First-principles data

## amorphous ternary oxide containing indium and gallium in a mole ratio of 1 to 2, Ga atom (bonded to 4 O at 1.79 to 1.91 Å), defect-free quenched configuration #2
LAK on r2SCAN geometries results
remark: such values missed their lab check; a learned potential made the glass; the sign means little, as η is near 1
nuclear quadrupole coupling constant C_Q of ⁷¹Ga: -18.4 MHz

## Al2Ti (Cmmm, No. 65), point defect Vac_Ti, in the setting with a < b
r2SCAN meta-GGA results
Ω_rel (supercell size: 216 sites): -3.4 Å^3
shortest vacancy–Al distance: 2.62 Å

## gaseous GeH2(iPr)⁺, singlet, cation of: dihydrido(isopropyl)germanium
ωB97X-D3(BJ) results
net Hirshfeld charge on the Ge atom: 0.63 e
Hirshfeld charge on each terminal H atom bonded to the central Ge: 0.02 e
net charge on the isopropyl ligand from Hirshfeld population analysis: 0.34 e

## HfF⁻ formation by electron attachment to gas-phase HfOF with loss of a neutral oxygen atom
CCSD(T)//ωB97X-D3(BJ) results
remark: not checked against measurements
thermochemical reaction threshold ΔE(0 K): 7.09 eV

## SiOCN glass (H atomic fraction 11%, model stoichiometry Si40O40N18C10H14), reaction Si-N + H2 → Si-H + H-N of one molecule with one Si-N bond, one typical site, d(Si–N) = 1.77 Å, ∠Si–N–Si = 107° and 122° to this bond, attacked Si coordination 1 O + 2 N + 1 C, leaving N coordination 3 Si
r2SCAN+rVV10 results
remark: the glass is a bond-switching model
change in zero-point energy on forming the prereaction complex from the gas-phase molecule and the empty glass: 0.18 eV

## elementary step BH2OC(CH3)(CHC(CH3)(O))(ads) → acac(ads) + BH2(ads) on the Co(0001) surface, acac: acetylacetonate
optB88-vdW//rev-vdW-DF2 results
remark: not checked against measurements
reaction energy with each species adsorbed separately: 0.33 eV

## amorphous indium-gallium-zinc oxide with a cation ratio of In:Ga:Zn = 1:1:2
G0W0 from r2SCAN results
remark: a learned potential made the glass; larger cells give narrower gaps
calculated Eg with tail states: 2.95 eV

## amorphous InGaZnO4, O atom (bonded to 3 In and 1 Zn; 3.98 Å from the defect) at interstitial H (charge +1; as a hydroxyl; nearest metals In at 2.6 Å, In at 2.7 Å, Ga at 3.0 Å, Ga at 3.0 Å and Zn at 3.4 Å)
r2SCAN meta-GGA results
remark: not checked against measurements; a learned potential made the glass; without the cell's charged background, about 0.2 eV higher per unit of positive charge; with the core hole its sign may differ
initial-state O 1s binding energy relative to the average for oxygen in the defect-free film: -0.13 eV
initial-state chemical shift of the O 1s XPS binding energy from the same atom's defect-free value: 0.00 eV

## interstitial H in a non-crystalline In-Ga-Zn mixed oxide (In:Ga:Zn = 1:4:1 by moles of metal), site average
r2SCAN meta-GGA results
remark: a learned potential made the glass; not checked against measurements; leaves out levels buried in the valence band, so may be too shallow; some of its traps are shallow in r2SCAN, and may ionise in a larger cell
filled Kohn-Sham defect level relative to the conduction band minimum (charge -1, as a hydroxyl beside two trapped electrons): -0.70 eV

## gas-phase dissociation IrCp(C2Me2) → IrCp + MeC≡CMe, C2Me2: 2-butyne
B2GP-PLYP-D3(BJ)//ωB97X-D3(BJ) results
remark: not checked against measurements
BDE at 0 K: 4.63 eV

## reaction Ir(Cp)* → Ir(cyclo[CCHCHCHCH])* + H* on Ir(111)
r2SCAN+rVV10//rev-vdW-DF2 results
remark: the same calculation in rev-vdW-DF2 missed its lab check
forward activation barrier from the adsorbed reactant: 1.45 eV

## Al2O3 on InGaZnO4 (both amorphous), O atom (bonded to 1 Al at 1.72 Å, 1 Zn at 1.87 Å and 1 In at 2.08 Å; 3.1 Å from the defect's centre; 2.0 Å into the amorphous InGaZnO4 from the interface) at an O vacancy with added 2 F (charge 0; 0.5 Å into the amorphous Al2O3 from the interface) in a stack
HSE06 ΔSCF results
remark: atoms' shifts narrowly missed their lab check; one small model of the interface; includes a wider rearrangement of the stack; atoms move off their sites
core-level shift (CLS) of O 1s from its mean binding energy inside the pristine (defect-free) amorphous InGaZnO4: 0.53 eV

## AlN (P63mc, No. 186), As substituting for N at the I2 intrinsic stacking fault on (0001), in the q = 0 charge state
r2SCAN meta-GGA results
remark: not checked against measurements
segregation energy at the site closest to the fault plane (negative = bound): -0.315 eV
change in fault energy per 1% of sites, estimated for a dilute random solid solution: -1.4 mJ/m²

## Ag (Fm-3m, No. 225), Cu substituting for Ag at the unstable stacking fault for 1/6[11-2] slip on (111)
r2SCAN meta-GGA results
Q_Bader(Cu), site nearest the fault plane: 0.11 e
nearest-neighbor distance of Cu on the site nearest the fault plane: 2.778 Å
net atomic charge of Cu from Bader analysis, far from the fault: 0.12 e
shortest bond length of Cu in the bulk-like region away from the fault: 2.852 Å
defect relaxation volume away from the fault, in the bulk-like region: -5.3 Å^3

## gas-phase dissociation HfCp(OH)3 → HfCp(OH)2 + OH
ωB97M-V//ωB97X-D3(BJ) results
remark: not checked against measurements
BDE at 0 K: 5.38 eV

## α-quartz SiO2 (P3221, No. 154), point defect Se_O, total spin moment of 1 μB in the -1 charge state and 0 μB in the -2 charge state, with a metastable structure in the -2 charge state
HISS results
remark: one charge is never the lowest (negative U); it has rearranged away from the named sites
mass-weighted displacement ΔQ between charge states -1 and -2: 17.88 amu^½ Å
maximum ionic displacement between the -1 and -2 charge states: 1.24 Å